isolated Hf adatom on Ag(111) at an A step (square microfacet) by transition-state theory on RPBE with r2SCAN+rVV10's prefactor (remark: the same calculation in r2SCAN+rVV10 missed its lab check on barriers; the adatom is metastable, as it's lower once it enters or rearranges the surface) → rate per path of hopping along the step's foot (25 °C) 710000 s⁻¹, rate per path of hopping along the step's foot (100 °C) 1.4e+07 s⁻¹, rate per path of hopping along the step's foot (250 °C) 4.4e+08 s⁻¹, rate per path of hopping along the step's foot (400 °C) 3e+09 s⁻¹
a single Fe adatom at an A step (with a square microfacet) of Cu(111) by transition-state theory on RPBE with r2SCAN+rVV10's prefactor (remark: the same calculation in r2SCAN+rVV10 missed its lab check on barriers) → rate per path of hopping along the step's foot (25 °C) 7.6e+07 s⁻¹, rate per path of hopping along the step's foot (100 °C) 6.4e+08 s⁻¹, rate per path of hopping along the step's foot (250 °C) 7.2e+09 s⁻¹, rate per path of hopping along the step's foot (400 °C) 2.7e+10 s⁻¹
isolated Al adatom on Mg(0001) at an A step (square microfacet) by transition-state theory on r2SCAN+rVV10 (remark: this method missed its lab check on barriers; the adatom is metastable, as it's lower once it enters or rearranges the surface) → rate per path of hopping along the step's foot (25 °C) 5600 s⁻¹, rate per path of hopping along the step's foot (100 °C) 360000 s⁻¹, rate per path of hopping along the step's foot (250 °C) 4.1e+07 s⁻¹, rate per path of hopping along the step's foot (400 °C) 5.7e+08 s⁻¹
isolated Mo adatom on Os(0001) at an A step (square microfacet) by transition-state theory on PBEsol with r2SCAN+rVV10's prefactor (remark: the same calculation in r2SCAN+rVV10 missed its lab check on barriers) → rate per path of hopping along the step's foot (25 °C) 3.4e-13 s⁻¹, rate per path of hopping along the step's foot (100 °C) 4e-08 s⁻¹, rate per path of hopping along the step's foot (250 °C) 0.024 s⁻¹, rate per path of hopping along the step's foot (400 °C) 39 s⁻¹